Computed values

interstitial hydrogen in low-density amorphous InGaZnO₄ (4.75 g/cm³), 168-atom sample no. 5 by HISS (remark: a learned potential made the glass; the activation energy is too high, to judge by measurements) -> long-range E_m from the lowest-energy site in the +1 charge state 1.62 eV